Computed values

[r²SCAN] tetragonal RbNa2TaO4 (No. 121): ρ = 4.66 g/cc, ΔE vs. competing phases = 35 meV atom⁻¹, cohesive energy of the solid = 5.23 eV per atom
[r2SCAN+rVV10] rhombohedral Ag2TcCl6 (No. 148): ρ = 4.33 g/cc, ΔE vs. competing phases = -30 meV atom⁻¹, cohesive energy of the solid = 3.20 eV per atom